Formula & Symmetry & Theory & Formation energy [eV/atom] \\
\hline
NbCl$_4$F & P-1, #2 & r²SCAN+rVV10 & -1.9 \\
miassite (Rh$_{17}$S$_{15}$) & - & r²SCAN & -0.6 \\
Hf$_2$TaFe$_3$ & P4/mmm, #123 & r²SCAN & -0.1 \\
ZrTiCo$_2$Sb$_2$ & Pm, #6 & r²SCAN & -0.7 \\